| Formula | Space group | Case | Method | Remark | Result |
|---|---|---|---|---|---|
| Pd_5 on NH-terminated TiN(111), NH filling every site of the next N layer | - | lowest-energy structure found, unreacted with the surface | RPBE | the same calculation in r2SCAN+rVV10 missed its lab check; a lower flat form between the capping groups may have been missed; this method wrongly makes the bulk metal magnetic; a cluster changed between flat and heaped in this method; an idealized termination | energy per atom relative to the bulk metal 1.49 eV |
| NbSi2 | P6_222, No. 180 | N_{i} center | RPBE | not checked against measurements | formation energy relative to that of N's most stable site (extreme Nb-rich limit, where a native defect costs no energy) 0.00 eV; formation energy relative to that of N's most stable site (extreme Si-rich limit, where a native defect costs no energy) 0.78 eV; formation energy relative to that of N's most stable site (chemical potentials midway between their two extremes) 0.00 eV |
| OsAl | Pm-3m | 0.2 at.% excess Os | RPBE + dilute-defect thermodynamics | the same calculation in r2SCAN missed its lab check on diffusion in compounds; uses lower magnetic states in which it wasn't relaxed | effective activation energy at 300 °C of diffusion by the Al vacancy, formation plus migration 4.36 eV; effective activation energy at 300 °C of diffusion by the Os vacancy, formation plus migration 4.58 eV; effective activation energy at 300 °C of diffusion by the Al antisite-vacancy pair, formation plus migration 6.38 eV; effective activation energy at 300 °C of diffusion by the Os interstitial, formation plus migration 5.50 eV |
| Ga-Zn-O in the amorphous phase (Ga:Zn at. ratio 5:1) | - | Ga atom (neighbours O at 1.82, 1.84, 1.85 and 1.88 Å; nearest metal Zn at 2.91 Å; 4.97 Å from the defect) at an O vacancy holding two H (charge +1; as one H on metal and a hydroxyl; the missing O was bonded to 3 Ga; nearest metals Ga at 1.8 Å, Ga at 1.9 Å, Ga at 2.3 Å, Zn at 2.8 Å and Ga at 3.0 Å) | DFT (r2SCAN) | a learned potential made the glass; this form is never the stable one in HSE06 | net s spin on the atom (in its PAW sphere) 0.005 electrons; net p spin on the atom (in its PAW sphere) 0.003 electrons; net d spin on the atom (in its PAW sphere) 0.001 electrons |